First-principles data

With r²SCAN, we obtain for zinc at the aluminum position (Zn_{Al}) (3-fold site) in Al9FeMg3Si5 (P-62m, No. 189) (1/18 substitution) a DOS near E_F (about ±0.4 eV) of 0.196 states/eV per atom.
With AM05, we obtain for selenium at the oxygen position (Se_{O}) (site 3 of 4) in NaH2S2O4 (C2, No. 5) (12.5% Se-doped) a calculated maximum gap around the Fermi energy of 2.924 eV and a calculated ε(lowest unoccupied) − ε(highest occupied) of 2.924 eV.
With r²SCAN, we obtain for cadmium at the zinc position (Cd_{Zn}) (site 3 of 3) in AlZn7 (P-6m2, No. 187) (1/21 substitution) a substitution energy E_sub of 0.32 eV.
With TASK, we obtain for a (11-20) film of CuKTe (approximately 11 Å thick, indexed in the ordered unit cell, with Cs on the outermost K sites) an electron affinity (EA) of 0.56 eV.
With r²SCAN, we obtain for Pt4Rh4Ti3ScMg4 (P-42m, No. 111) a formation energy from the elements of -0.89 eV atom⁻¹.
With v2-sregTM, we obtain for the (100) surface of Rh2In2Sn (P4/mbm) (7.1 Å film) a work function Φ of 4.53 eV.
With HSEsol, we obtain for the (100) surface of Hf2Zr3Rh3 (Immm) (8.5 Å film) a DOS near E_F (about ±0.2 eV) of 0.487 states/eV per atom.
Calculations on MoZr5 (P-1, No. 2) with GGA-PBEsol yield a DOS near E_F (about ±0.4 eV) of 1.314 states/eV per atom.
Calculations on gallium at the germanium position (Ga_{Ge}) (site 2 of 3) in Ca5Ge3O11 (P-1, No. 2) (1/6 substitution) with r²SCAN yield a substitution energy E_sub of 2.34 eV.
With PET-OMat-S (machine-learned potential), we obtain for Ga4NPAs2 (I-42m, No. 121) an atomic volume of 19.4 Å³ per atom.
With DFT-LDA, we obtain for a neutral vacant indium site (Va_{In}) (next to 6 Ca and 3 Zn) in InZnCa (P31m, No. 157) (27-atom supercell, referenced to the pure elements) (remark: doubtful: it includes the strain energy of another functional's geometry) a formation energy E_f of 1.30 eV.
With GGA-PBEsol, we obtain for a (100) slab of PuOCl (plutonium oxychloride) (P4/nmm, No. 129) (7.9 Å slab) a surface energy of 0.71 J m⁻².
Calculations on Te substituting for Se (site 5 of 5) in MgZn5SSe5 (Pm) (1 in 10) with HISS yield a calculated maximum gap around the Fermi energy of 2.785 eV and a calculated ε(lowest unoccupied) − ε(highest occupied) of 2.785 eV.
Calculations on a (010) slab of Zn2HgCdTe4 (Cm, No. 8) (8.8 Å slab) with HSE yield a surface energy of 0.17 J m⁻².
Calculations on MnRb2Cl5Br (I4mm, No. 107) with DFT-LDA yield a maximum local spin moment of 2.805 Bohr magnetons.
Calculations on Ag substituting for Ca in CaCuO2 (P4/mmm) (1 in 8) with HSE yield a substitution energy E_sub of 6.64 eV.
Calculations on phosphorus at the arsenic position (P_{As}) (3-fold site) in As4Se3 (tetraarsenic triselenide) (R-3m, No. 166) (1/28 substitution) with rVV10 yield a calculated ε(lowest unoccupied) − ε(highest occupied) of 0.000 eV.
Calculations on Ir2VTeSe5 (Cm, No. 8) with SevenNet-0 (machine-learned potential) yield a formation energy from the elements of -0.35 eV atom⁻¹.
Calculations on a (101) slab of MgIn2Se4 (magnesium indium selenide) (I-42m, No. 121) (10.3 Å slab) with r²SCAN yield a surface energy of 0.49 J m⁻².
Calculations on the (110) surface of MgPd2Zn (P4/mmm) (8.3 Å film) with vdW-DF3-opt1 (remark: doubtful: it includes the strain energy of another functional's geometry) yield a surface energy of 1.45 J m⁻².
With HSE, we obtain for oxygen at the fluorine position (O_{F}) in Tl2GeF6 (thallium hexafluorogermanate) (Fm-3m, No. 225) (1/24 substitution) (remark: doubtful: it includes the strain energy of another functional's geometry) a substitution energy E_sub of 4.00 eV.
With GGA-PBEsol, we obtain for a neutral Ir vacancy (site 3 of 3) in TiIr5 (Cmmm) (36-atom cell, Ir-rich) a formation energy E_f of 2.68 eV.
With HSE, we obtain for iron at the manganese position (Fe_{Mn}) in In2MnS2Se2 (Cm, No. 8) (1/4 substitution) a DOS near E_F (about ±0.4 eV) of 0.035 states/eV per atom, a spin polarisation of the electronic states near the Fermi level of 87.34 %, a net spin magnetization integrated over the cell of 0.998 Bohr magnetons and a maximum local spin moment of 4.438 Bohr magnetons.
With MACE-MPA-0 (machine-learned potential), we obtain for AgYCa2 (P4mm, No. 99) a formation energy from the elements of -0.14 eV atom⁻¹.
With GGA-PBEsol, we obtain for a (100) slab of CdAg2SiS4 (I-42m, No. 121) (11.0 Å slab) an electron affinity (EA) of 5.01 eV.
Calculations on VZr6Sb2 (P31m, No. 157) with r²SCAN yield a unit cell dimension a of 7.758 Å and a c of 3.776 Å.
Calculations on a (0001) film of NiBa2F6 (~9 Å thick, indexed on the ordered crystal's axes) with TASK yield a magnetic moment of 0.22 μB per atom.
With r2SCAN-L, we obtain for Li3CoO (R-3m) a calculated band gap E_g of 0.00 eV.
With PBE0, we obtain for Au substituting for Ag (6-fold site) in Ag4TeO4S (P213) (1 in 16) a calculated maximum gap around the Fermi energy of 2.576 eV and a calculated ε(lowest unoccupied) − ε(highest occupied) of 2.576 eV.
Calculations on Al2InTlRh8Sc4 (I4/mmm, No. 139) with GGA-PBEsol yield a formation energy from the elements of -0.90 eV atom⁻¹.
With DFT-LDA, we obtain for a (11-20) slab of Sr2Zn2GeSn (P-6m2, No. 187) (6.7 Å slab) a DOS near E_F (about ±0.2 eV) of 0.551 states/eV per atom.
Calculations on MnSc3S4 (Pm-3m, No. 221) with r²SCAN yield a magnetic moment of 0.53 μB per atom.